r2SCAN predicts that neutral V_Zr (next to 4 C and 2 N) in Zr3Nb5C4N4 (P1) (32-site supercell, all Δμ = 0 relative to the elemental phases) has a formation energy of 5.20 eV. HSE06 predicts that neutral H_i in LiLuTe2 (P-3m1) (36-site supercell, all Δμ = 0 relative to the elemental phases) (remark: doubtful: it includes the strain energy of another functional's geometry) has a formation energy of 1.86 eV. PBEsol predicts that neutral V_Ni (site 4 of 5) in Mn2FePdNi8 (Amm2) (24-site supercell, all Δμ = 0 relative to the elemental phases) has a formation energy of 2.01 eV. PBEsol predicts that neutral B_i in Ca6InO8 (Fm-3m) (30-site supercell, all Δμ = 0 relative to the elemental phases) has a formation energy of -4.96 eV. HSE06 gives neutral Se_S (site 1 of 3) in Pb2Sn2S3Se (P4mm) (32-site supercell, all Δμ = 0 relative to the elemental phases) (remark: doubtful: it includes the strain energy of another functional's geometry) a formation energy of -0.13 eV. r2SCAN gives neutral B_i in YCo3Cu2 (P6/mmm) (36-site supercell, all Δμ = 0 relative to the elemental phases) a formation energy of 0.56 eV. SevenNet-l3i5 (machine-learned potential) predicts that neutral V_Cr in C15 ZrCr2 (Fd-3m) (24-atom cell, Cr-rich growth conditions) has a formation energy of 1.99 eV. HSE06 gives neutral Rh_i in perovskite-type ScRh3B (35-site supercell, all Δμ = 0 relative to the elemental phases) (remark: doubtful: it includes the strain energy of another functional's geometry) a formation energy of 3.49 eV.